DFT results

VIO5 [No. 4] / r2SCAN+rVV10 / density 4.65 g/cm³ / energy above competing phases 29 meV/atom / cohesive energy 4.32 eV/atom